Calculated properties

| formula | symmetry | method | total DOS at the Fermi energy calculated with SOC [per eV per atom] | cohesive energy per atom with spin-orbit coupling (SOC) [eV atom⁻¹] |
|---|---|---|---|---|
| Zr6VIr5 | Cmmm | r²SCAN | 0.64 | 6.60 |